Computed values

When OTi6 in P-31m is calculated with DFT (PBEsol), the calculated band gap is 0.00 eV.